oxygen vacancy near the Al₂O₃/Si(001) interface, within the amorphous Al₂O₃ layer, 2.8 Å from its boundary with the upper (001) face of Si (interface 1), bonded neighbors of the site: 3 Al | HSE06 (remark: one site in one model; a nearby site is lower; a lower state of another sort isn't counted; a lower structure may be missing; this method missed its lab check; includes rebonding) | mass-weighted structural difference between the equilibrium geometries in charge states +2 and 0 12.5 amu^½ Å
the aqueous cleavage of the Si-Si bond of SiH(SiH3)2-SiH3 (a cluster model of silicon) by HF2⁻ with NH4⁺, 3 further explicit waters, etchant at 1 mol/L, its parts already together, associative path | PBE0-D3(BJ)/SMD//B3LYP-D4 (remark: this method missed its lab check) | free energy of activation ΔG_act (25 °C, max. rise from reactants or any prior minimum) 127.6 kJ/mol | log₁₀(k_TST/s⁻¹) per bond (25 °C, [preassociated etchant] = 1 M) -9.6
H⁺ release from aqueous [FeCl₂(H₂O)₄]⁺ with elimination of H₂O to form dissolved [FeCl₂(OH)(H₂O)₂] | r²SCAN-D4/SMD//B3LYP-D4 with 12 explicit outer waters (remark: the same calculation in ωB97M-V/SMD missed its lab check; the method's mean absolute error on like measurements is 2.6 log units) | pK_a at 25 °C 0.7
reaction Ti(CH3CH(CH3)O)(NH2)* → Ti(CH3CH(CH3)O)* + NH2* on N/Ti-terminated TiN(100) | rev-vdW-DF2 (remark: this method puts whole depositions too far uphill) | ΔE of reaction with adsorbates at infinite separation 2.01 eV
gas-phase reaction Mo(OMe)6 + NH3 → Mo(NH2)(OMe)5 + MeOH | r²SCAN-D4//PBE0-D3(BJ) (remark: not checked against measurements; the barrier from the reactants' complex may be much higher) | single-step enthalpy of the transition state relative to separated reactants at 298 K 74.3 kJ/mol
elementary step Si₂H₆* + Cl* ⟶ SiH₃SiH₂* + HCl* on Cl-precovered Rh(111) at 4.0 Cl per nm², supercell area of 1.01 nm² | harmonic transition-state theory on optB88-vdW//rev-vdW-DF2 (remark: the same calculation in rev-vdW-DF2 missed its lab check on clean surfaces' barriers; it may split as it lands; the path may rise further; only an estimate, as no saddle converged; further bonds break past the saddle) | 200 °C forward rate constant per site at unit coverages, log10(k/s⁻¹) 12.5 | 300 °C forward rate constant per site at unit coverages, log10(k/s⁻¹) 12.4 | 400 °C forward rate constant per site at unit coverages, log10(k/s⁻¹) 12.4
bare RuAl(110), F atom (bonded to Al and Ru of the surface) of reacted SF4 (split into FS (on Ru), F (on Al) and 2 × F (on Al and Ru)), coverage 1.00 per nm² | r²SCAN ΔSCF on r²SCAN+rVV10 geometries (remark: not checked against measurements; other products may be lower) | ΔE_B(F 1s) vs. the mean for inequivalent S-bound F in SF₄(g) after adding the work function Φ of the adsorbate-free surface -5.03 eV | initial-state part of the F 1s shift (relative to F bonded to S in gaseous SF4, the mean over its unlike such atoms, after adding the adsorbate-free surface's work function) -1.58 eV | final-state (screening) part of the F 1s shift (relative to F bonded to S in gaseous SF4, the mean over its unlike such atoms, after adding the adsorbate-free surface's work function) -3.45 eV
Pt in place of one Si atom 4.6 Å below the Si/Ti-terminated C54-TiSi2(131) surface, axes a < b < c | r²SCAN+rVV10 on rescaled rev-vdW-DF2 geometries (remark: the same calculation in rev-vdW-DF2 missed its lab check on pure metals) | substitution energy of Pt for Si relative to bulk Pt and bulk Si 0.81 eV
the gas-phase reaction SbEtCl2 → SbCl2 + Et | ωB97M-V//PBE0-D3(BJ) | BDE_298 234.4 kJ/mol | reaction free energy at 298 K and 1 bar 178 kJ/mol | reaction free energy at 500 K and 1 bar 140 kJ/mol | reaction free energy at 700 K and 1 bar 101 kJ/mol
zinc-blende GeSi (F-43m), Ta_{Si} | HSE06 | E_ZPL (electron capture, initial charge +1) 0.68 eV | d_FC (electron capture, initial charge state +1) 0.09 eV | mean phonon energy ħω for electron capture at q = +1 25 meV | lower bound on the electron–phonon coupling strength (Huang–Rhys S) for electron capture at defect charge +1 3.7 | classical barrier for nonradiative electron capture in the +1 charge state 0.92 eV | photoluminescence peak energy for radiative recombination of a conduction-band electron with the defect in charge state +1 0.58 eV
Sc-substituted wurtzite AlN (16.7% of all cation sites) with neighboring c-plane cation layers filled one by one, no applied stress or strain, modeled with an Al₄₀Sc₈N₄₈ cell | r²SCAN+rVV10 | Al effective coordination number 4.0 | mean bond length around Al 1.905 Å | Sc effective coordination number 3.9 | mean bond length around Sc 2.028 Å | N effective coordination number 3.9 | mean bond length around N 1.919 Å
low quartz (SiO₂), (As_{Si} + F_{O}) complex, charge -1, spin 1/2, about C1 symmetry, nucleus: O with 2 Si at 1.60 to 1.61 Å, 3.45 Å from the atom with the most spin | r²SCAN on HSE06 geometries (remark: this charge is never the stable one; in a test radical the isotropic part was over 25% off the all-electron value) | ¹⁷O A_iso -11.0 MHz | ¹⁷O dipolar hyperfine coupling T (A∥ = a_iso + 2T) -1.00 MHz
wurtzite GaN with Y on 16.7% of the cation sites, (0001) film at +1% biaxial strain, one quasi-random Ga40Y8N48 cell | LDA (remark: not checked against measurements) | √(C_33^D/ρ) 6.98 km s⁻¹
hexafluoroacetylacetone (enol) adsorbed on a free monolayer of MoS2, intact molecule, surface coverage 0.72 nm^-2 | RPBE-D3//r²SCAN+rVV10 (remark: not checked against measurements) | adsorption energy, defined as E(adsorbate/surface) − E(surface) − E(free adsorbate) -0.45 eV
gaseous Mo(dmae)⁻, quintet, rearranged, anion of: (2-dimethylaminoethoxo)molybdenum | ωB97X-D3(BJ) (remark: a ground state's spin is unsure) | zero-point vibrational energy 3.903 eV
the gas-phase dissociative electron attachment e⁻ + MoMeF4 → MoMeF3⁻ + F | CCSD(T)//ωB97X-D3(BJ) (remark: not checked against measurements) | thermochemical reaction threshold ΔE(0 K) 2.73 eV